Calculated properties

- Zr replacing Al near the interface of an amorphous ZrO2 layer on amorphous Al2O3, site in the amorphous Al2O3 film, 1.0 Å off interface 1, CN = 5 (O): HISS (remark: one site in one model; not converged with the cell's size; the same calculation in HSE06 missed its lab check) effective correlation energy U (charge 0) -0.34 eV
- ordered Mg0.5Zn0.5O in Pmc2_1, As substituting for Mg (AsMg), atomically ordered alloy: DD-RSH-CAM (remark: this charge state isn't settled) distance from the As atom to its nearest neighbour, O (charge +3) 1.68 Å, displacement of the As atom from the lattice site (charge +3) 0.05 Å, distance from the As atom to its nearest neighbour, O (charge +1) 1.78 Å, displacement of the As atom from the lattice site (charge +1) 0.04 Å
- amorphous InGaZnO4 of low density (5.53 g/cm³), O atom (of a hydroxyl; neighbours Ga at 1.88 Å (which has 4 O), Zn at 2.00 Å (3 O); H at 0.983 Å; 0.98 Å from the defect) at two interstitial H from a split H2 (charge 0; as one H on metal and a hydroxyl; the metals nearest to either H are Zn at 1.7 Å, Zn at 1.7 Å, Zn at 2.3 Å, Ga at 2.4 Å and Ga at 2.6 Å): r2SCAN meta-GGA (remark: such values missed their lab check; a learned potential made the glass; the sign means little, as η is near 1) quadrupole coupling C_Q of ¹⁷O -4.40 MHz, field-gradient asymmetry η 0.93
- amorphous HfO2 with 6.7 OH groups/nm², surface O atom (bonded to H and Hf, and to Si of the adsorbate; 0.1 Å below the adsorbate-free surface's top heavy atom; one of 2 alike) beside intact adsorbed SiBr4, adsorption density 0.84 nm⁻²: r²SCAN on r²SCAN+rVV10 geometries (remark: one small patch, and a learned potential made the glass; at best metastable, as a reacted form is lower) Bader charge of O (ground state) -1.43 e, Bader charge of O (with the core hole, counting its charge) -0.89 e, range of the initial-state O 1s shifts over the like atoms (highest less lowest) 0.15 eV